Simulation summary

sodium tantalum nitride Na$_2$Ta$_5$N$_8$ [P2/c] by r2SCAN meta-GGA => E$_f$ -1.1 eV atom⁻¹
cadmium zinc fluoride CdZn$_2$F$_6$ [Pbcn] by r2SCAN meta-GGA => E$_f$ -2.5 eV atom⁻¹
potassium zinc oxide K$_2$Zn$_6$O$_7$ [P4$_2$/mnm] by r2SCAN+rVV10 => E$_f$ -1.6 eV atom⁻¹
CsLa2PaO6 [P-3m1] by HSE06 hybrid DFT => E$_f$ -3.4 eV atom⁻¹
Sn3GeO8 [P21/c] by r2SCAN meta-GGA => E$_f$ -1.8 eV atom⁻¹
potassium gallium sulfide K$_7$Ga$_9$S$_{16}$ [P$\bar{1}$] by r2SCAN+rVV10 => E$_f$ -1.2 eV atom⁻¹
HgSn$_3$SbAs [P2$_1$/m] by r2SCAN+rVV10 => E$_f$ 0.0 eV atom⁻¹
potassium copper hafnium telluride KCuHfTe$_3$ [Cmcm] by r2SCAN+rVV10 => E$_f$ -0.9 eV atom⁻¹
CsAuTeSe$_2$ [C2/m] by r2SCAN+rVV10 => E$_f$ -0.5 eV atom⁻¹
Sr$_2$LaCuNi$_2$Mo$_2$O$_{12}$ [P2$_1$] by r2SCAN+U => E$_f$ -2.3 eV atom⁻¹
nickel scandium oxide NiSc$_2$O$_4$ [P4$_1$22] by r2SCAN+U => E$_f$ -3.1 eV atom⁻¹
CuAl$_2$PN$_4$ [I$\bar{4}$] by r2SCAN meta-GGA => E$_f$ -0.9 eV atom⁻¹